| Compound | Space group | Method | Average volume per atom [Å3/atom] |
|---|---|---|---|
| Mg8Au2In | Imm2 | r2SCAN | 21 |
| NaCa₂PuO₆ | P2₁/c | r²SCAN+U | 14 |
| Ba₁₂Pd₅Ag | C2/m | r²SCAN+rVV10 | 46 |
| SbSeCl | Pnma | r²SCAN+rVV10 | 26 |
| Ca2MgH6 | P-3m1 | r2SCAN | 10 |
| V₁₂Rh₃Ga | Pmmm | r2SCAN | 13 |
| BaPuF₆ | R3̄m | r²SCAN+U | 27 |
| Sr₆La₄Zn₃Ru₂O₂₀ | P1 | r2SCAN | 14 |
| Cu5Ag | Cmmm | r2SCAN | 12 |
| Ti₅Fe₄Co | P4/mmm | r2SCAN | 13 |
| Ti₆RhAu | Pm3̄ | r2SCAN | 16 |
| Y₄ZnAl₁₂ | Im3̄m | r2SCAN | 19 |
| Y₄NiPd₃ | Pm | r2SCAN | 22 |
| Rb₂Pu₃VO₁₂ | P1 | r2SCAN | 18 |
| SrLa₃Fe | Pm3̄m | r2SCAN | 37 |
| Li₄ZnMnO₆ | C2 | r²SCAN+U | 9 |